* TaK$_{2}$CsTe$_{4}$ [I$\bar{4}$2m]: r²SCAN+rVV10 ab-plane effective electron mass 1.1 m₀, m$_{e}$* along c 0.61 m₀
* C$_{10}$H$_{16}$Cl$_{6}$ [C2/c]: HSE calculated electronic band gap 6.88 eV
* PtRh$_{4}$Mg$_{5}$ [P4/mmm]: r²SCAN hyperbolic window width 0.00 eV, average interband ε₂ between 800 and 2500 nm 27
* NiMnCaGe$_{2}$ [I$\bar{4}$m2]: r²SCAN magnitude of e²qQ/h at the Mn site 6.94 MHz, highest nuclear quadrupole resonance frequency of manganese 1.93 MHz, principal component of the electric field gradient at the nickel site 1.13 ×10²¹ V/m², EFG asymmetry parameter η at the Ni site 0.80, magnitude of e²qQ/h at the Ni site 4.42 MHz, highest nuclear quadrupole resonance frequency of nickel 2.43 MHz